{"formula": "sublimation 1/2 Zr2(C8H13O3)2(OiPr)6(s) → ZrC17H34O6(g) (C8H13O3 has SMILES CC([O-])=CC(=O)OC(C)(C)C)", "case": "P-1 phase, molecular solid, 2 formula units in each primitive cell", "xc": "rev-vdW-DF2", "remark": "this method missed its lab check on differences between like compounds", "change in zero-point energy on sublimation [kJ/mol]": -5.6}
{"formula": "sublimation of 1/2 mol of solid Mo2Cl10 to give 1 mol of gaseous MoCl5", "case": "molecular crystal, SG P-1, 1 f.u./primitive cell", "xc": "rev-vdW-DF2", "remark": "this method missed its lab check on differences between like compounds; the crystal has an imaginary mode; the crystal's electronic state is unsure", "change in zero-point energy on sublimation [kJ/mol]": -2.3}
{"formula": "solid-to-gas transition 2 MoOF4 → Mo2F8O2", "case": "chain polymer in P21/c, Z(primitive) = 8", "xc": "rev-vdW-DF2", "remark": "this method missed its lab check on differences between like compounds", "change in zero-point energy on sublimation [kJ/mol]": -2.1}
{"formula": "solid Ni(C6H14NO)2 (C6H14NO has SMILES CN(C)C(C)(C)C[O-])", "case": "molecular solid, SG Pbca, 4 f.u./cell", "xc": "rev-vdW-DF2", "remark": "this method missed its lab check on differences between like compounds", "change in zero-point energy on sublimation [kJ/mol]": -3.3}